DFT results

- orthorhombic In2Ru2Y5 [Cmce], recoil-free γ-ray resonance absorption by ruthenium-99: DFT-r2SCAN Ru Mössbauer shift δ (w.r.t. Ru metal) 0.22 mm/s, Ru Mössbauer quadrupole coupling constant e²qQ 0.33 mm/s, Vzz at the Ru nucleus 4.32 ×10²¹ V/m², ruthenium electric field gradient (EFG) asymmetry parameter 0.39
- orthorhombic Au3Nb12Ru [Pmmm], recoil-free γ-ray resonance absorption by ruthenium-99: DFT-r2SCAN Ru Mössbauer shift δ (w.r.t. Ru metal) 0.15 mm/s, Ru Mössbauer quadrupole coupling constant e²qQ 0.04 mm/s, Vzz at the Ru nucleus 0.54 ×10²¹ V/m², ruthenium electric field gradient (EFG) asymmetry parameter 0.24
- monoclinic CGe2Ru2Y2 [C2/m], recoil-free γ-ray resonance absorption by ruthenium-99: DFT-r2SCAN Ru Mössbauer shift δ (w.r.t. Ru metal) -0.18 mm/s, Ru Mössbauer quadrupole coupling constant e²qQ 0.18 mm/s, Vzz at the Ru nucleus 2.31 ×10²¹ V/m², ruthenium electric field gradient (EFG) asymmetry parameter 0.43
- rhombohedral Ce2CoRu3 [R-3m], recoil-free γ-ray resonance absorption by ruthenium-99: DFT-r2SCAN Ru Mössbauer shift δ (w.r.t. Ru metal) 0.08 mm/s, Ru Mössbauer quadrupole coupling constant e²qQ 0.85 mm/s, Vzz at the Ru nucleus 11.0 ×10²¹ V/m², ruthenium electric field gradient (EFG) asymmetry parameter 0.77